Computed values

formula	symmetry	functional	remark	result
Pb4Br4ICl3	Cm	r²SCAN+rVV10	doubtful	hole eff. mass (directional harmonic avg.) 1.855 m₀
Ga2In2TeSeS2	Cm	r²SCAN+D3(BJ)	-	hole eff. mass (directional harmonic avg.) 0.330 m₀; Γ-point frequency of the computational cell's topmost phonon branch 326.2 1/cm; mixing energy relative to Ga4TeSeS2 and In4TeSeS2 in the Cm structure 9.828 meV/atom
AlScLi2O4	I-42m	r2SCAN	-	hole eff. mass (directional harmonic avg.) 2.522 m₀
CsLiI2	P4/nmm	r²SCAN+D4	-	hole eff. mass (directional harmonic avg.) 0.669 m₀
BiLi2K	Pmmn	WC	doubtful: the gap is so narrow that the bands may be inverted	hole eff. mass (directional harmonic avg.) 0.136 m₀
In4Rb2IClBr4	Cmmm	LDA	-	hole eff. mass (directional harmonic avg.) 0.376 m₀; Γ-point frequency of the computational cell's topmost phonon branch 154.4 1/cm
Al2Ga2InN5	Imm2	r2SCAN	-	hole eff. mass (directional harmonic avg.) 0.580 m₀
CaLiRbSe2	I-4m2	TASK	-	hole eff. mass (directional harmonic avg.) 1.927 m₀
Be4Li4AsP3	Imm2	PBEsol	-	hole eff. mass (directional harmonic avg.) 0.422 m₀; Hill shear modulus 43.93 GPa; E_Hill 104.5 GPa; Poisson's ratio ν_H in the Hill approximation 0.190; longitudinal wave velocity of the polycrystalline aggregate 7.070 km/s
BaO4I2	Ccce	r2SCAN	-	hole eff. mass (directional harmonic avg.) 1.248 m₀; Γ-point frequency of the computational cell's topmost phonon branch 732.9 1/cm
CdCa4Te5	I4/mmm	PBEsol	-	hole eff. mass (directional harmonic avg.) 0.379 m₀; Hill shear modulus 24.66 GPa; E_Hill 62.00 GPa; single-crystal elastic constant C11 74.42 GPa; single-crystal elastic constant C12 35.27 GPa
KClF2	R-3m	LDA	doubtful	hole eff. mass (directional harmonic avg.) 3.180 m₀
Al2CO	I-42d	mTASK	-	hole eff. mass (directional harmonic avg.) 1.268 m₀
RbMgAgTe2	I-4m2	r2SCAN	doubtful	hole eff. mass (directional harmonic avg.) 0.897 m₀
In2Al2PAsSb2	Fmm2	PBEsol	doubtful: the gap is so narrow that the bands may be inverted	hole eff. mass (directional harmonic avg.) 0.084 m₀
Sn2TiS4Se2	P-3m1	rVV10	doubtful: the gap is so narrow that the bands may be inverted	hole eff. mass (directional harmonic avg.) 0.814 m₀